Calculated properties

With RPBE//rev-vdW-DF2, we obtain for atomic I adsorbed on Ni/Si-terminated NiSi(111) precovered with 1.9 acac per nm² (1.54 nm² cell, acac: acetylacetonate) (remark: the same calculation in rev-vdW-DF2 missed its lab check on clean surfaces; the clean surface's cell may differ in width) a change in adsorption energy relative to the clean surface (positive = weaker binding) of 0.15 eV. With r2SCAN on HSE06 geometries, we obtain for a defect pair of a hydrogen interstitial and lanthanum at the zirconium position in zircon-type ZrSiO4 (charge +2, spin 1, about C1 symmetry, nucleus: O with 1 Si at 1.60 Å, 1 Zr at 2.17 Å and 1 La at 2.41 Å, 2.33 Å from the atom with the most spin) (remark: the defect's images may have set the spin's place) a ¹⁷O CQ of 4.20 MHz and a Voronoi atomic spin population ρ of 0.184 electrons. Calculations on gallium at the zirconium position in monoclinic ZrO2 in #14 (total magnetization (μB): 3 for q = +2, 2 for q = +1) with r²SCAN (remark: the same atoms are lower as another defect; one charge would lose its carrier to a band) yield an offset ΔQ of the potential energy curve minima for charge states +2 and +1 of 2.29 amu^½ Å and a peak atomic displacement for the +2/+1 charge-state pair of 0.16 Å. Calculations on the reaction HCl(g) → Cl(surface) + 1/2 H2(g) on 3.3 Cl atoms nm⁻² on initially bare Si0.5Ge0.5(100) with p(2×2) buckled dimers (1.23 nm² slab cell) with rev-vdW-DF2//r2SCAN+rVV10 (remark: r2SCAN+rVV10 missed its lab check on metals; one random arrangement of the alloy) yield a mean energy of reaction for building up this coverage from zero of -1.52 eV. With PBEsol on r2SCAN geometries, we obtain for an extra Ag atom in organosilicate glass (SiCOH) with one methyl group to three Si (Fermi level at mid-gap) (remark: not checked against measurements; the glass is a bond-switching model) a most stable charge state of 1 e. Calculations on vacancy-mediated rhenium diffusion in VN in #187 (on the V sublattice, in a pair with one V vacancy) with r²SCAN yield a Bader charge on Re at the saddle point of 1.25 e, a magnetic moment of Re at the transition state of 0 μB, a relaxation volume ΔV_rel at the transition state of 3.4 Å^3 and a minimum Re-N distance at the transition state of 1.89 Å. Calculations on tin substituting for aluminum at the coincidence interface between Al-terminated θ-CuAl2(001) and TiN(001) (area per solute 0.72 nm², supercell with 1:4 surface cells, rotation angle 0°, in-plane strains in TiN of 0.3% and 0.3%) with r²SCAN (remark: not checked against measurements; an idealized interface, with no sites tried inside the TiN) yield an impurity segregation energy to the cleaved TiN face from substitutional solution in bulk CuAl2 (negative favours segregation) of 0.57 eV. With optB88-vdW//rev-vdW-DF2, we obtain for the reaction Ir(C2H4)2(acac)* → Ir(C2H4)2* + acac* on Ir(211) precovered with 2.2 Si per nm² (1.82 nm² cell, acac: acetylacetonate) (remark: the same calculation in rev-vdW-DF2 missed its lab check on clean surfaces' barriers; the clean surface's value is doubtful; it binds differently on the clean surface) a change in apparent activation energy relative to the clean surface, both measured from the gas phase of 0.14 eV. With rev-vdW-DF2//r2SCAN+rVV10, we obtain for the reaction Mg-O-H* + SiH3(NiPr2) → Mg-O-SiH3* + HNiPr2 (next cycle's ligand exchange; following O-H* + MgCp2 → O-Mg(C5H5)* + CpH and then O-Mg(C5H5)* + H2O → O-Mg(OH)* + CpH; the grafted Mg is bonded to two O and one OH of the surface) on SiO2(101) (α-cristobalite, 4.9 single silanols/nm²) (A_cell = 1.63 nm²) (remark: not checked against measurements; the reference surface relaxed to a lower form; the starting fragment isn't quite the equation's; the surface rearranged as it relaxed) an energy of reaction ΔEr (reactants and products both separated) of -0.58 eV. With GGA-PBEsol, we obtain for the band of the antisymmetric Ga-F stretch of F bonded to two Ga (4 modes per cell) on fluorinated β-Ga2O3(010), with 2.9 terminal F and 8.7 bridging F per nm² (1.4 nm² cell) (remark: such values missed their lab check in r2SCAN+rVV10) an ω_harm (intensity-weighted mean) of 529 1/cm. Calculations on Hf on Ge's site next to P on Ge's site in α-quartz GeO2 in P3121 (charge 0, spin 1/2, about C1 symmetry, nucleus: Ge with 3 O at 1.77 to 1.79 Å, with the most spin) with HSE (remark: this charge is never the stable one; the isotropic part lacks core polarization) yield a ⁷³Ge isotropic HF parameter a of -833 MHz and a ⁷³Ge axial hyperfine parameter b (defined by A∥ = a + 2b) of -19.7 MHz. Calculations on an O atom (in C6H15O3Ti; bonded to C and Ti, and to Hf of the surface) of the adsorbed product of the step O-Ti(OiPr)3* + H2O → O-Ti(OH)(OiPr)2* + iPrOH (earlier: Ti(OiPr)4 binds at O-H and loses OiPr as iPrOH) on hydroxylated monoclinic HfO2(-111), with 2.3 terminal OH and 2.3 bridging OH per nm² (coverage 0.76 per nm²) with PBEsol ΔSCF on r2SCAN+rVV10 geometries (remark: its lab check passed, but had no case like this; the product may have lower forms) yield an O 1s binding energy (referenced to the vacuum level of the adsorbate-free surface, calibrated to one measured line) of 536.57 eV and an O 1s binding energy shift relative to the substrate peak of 1.22 eV. Calculations on a reaction intermediate of TaI5 + BCl3 → TaClI4 + BCl2I (ligand exchange, gas phase) (2S+1 = 1, both reactant-side and product-side bonds present) with ωB97X-D3(BJ) yield a distance between the Ta and I atoms whose bond is broken in the reaction of 2.83 Å, a MBO of the Ta–I bond that breaks in the reaction of 0.74, a distance between the B and Cl atoms whose bond is broken in the reaction of 1.92 Å, a MBO of the B–Cl bond that breaks in the reaction of 0.84, a Ta-Cl bond distance (bond that forms during the reaction) of 2.60 Å and a Ta-Cl Mayer bond order (bond formed by the reaction) of 0.53. Calculations on the band of the O-H stretch of OH bonded to Ga and In (one mode per cell) at the reacting site before the step O-H* + O-AlMe2* → (O)2AlMe* + CH4 (earlier: AlMe3 monomer binds at O-H and loses Me as CH4) on amorphous InGaZnO4 surface model (OH coverage = 6.9 nm⁻²) (1.2 nm² per periodic cell) with GGA-PBEsol (remark: such values missed their lab check in r2SCAN+rVV10; one small patch, and a learned potential made the glass) yield a harmonic frequency of 3687 1/cm. With r²SCAN, we obtain for a Zn atom (bonded to 4 O; to 5 O without the defect; 3.64 Å from the defect) at an O vacancy holding one H (charge -1; as H on metal; the missing O was bonded to 1 In, 1 Ga and 1 Zn; nearest metals Zn at 1.5 Å, Ga at 1.8 Å, In at 2.0 Å, Ga at 2.7 Å and Zn at 3.5 Å) in amorphous In-Ga-Zn-O (In:Ga:Zn = 2:1:1) (remark: not checked against measurements; a learned potential made the glass; the structure isn't a minimum in HSE06; it may ionize in a larger cell; metals trap two of the electrons, and in HSE06 such forms are almost never as stable as charge +1; without the cell's charged background, about 0.2 eV higher per unit of positive charge; with the core hole its sign may differ) a Zn 1s binding energy shift in the initial-state approximation, relative to the Zn mean in the pristine film of -0.07 eV and an initial-state chemical shift of the Zn 1s XPS binding energy from the same atom's defect-free value of -0.09 eV. Calculations on cobalt at the indium position in bixbyite In2O3 (charge -1, spin 3/2, on the In site with 6 O at a mean 2.19 Å, about C2 symmetry, nucleus: O with 3 In at 2.11 to 2.19 Å and 1 Co at 2.21 Å, 2.21 Å from the atom with the most spin, mean of 2 alike) with r2SCAN on HSE06 geometries (remark: in a test radical the isotropic part was over 25% off the all-electron value) yield an isotropic ¹⁷O HFCC of -12.6 MHz and an anisotropic part b of the ¹⁷O hyperfine interaction (A∥ = a_iso + 2b) of -2.51 MHz.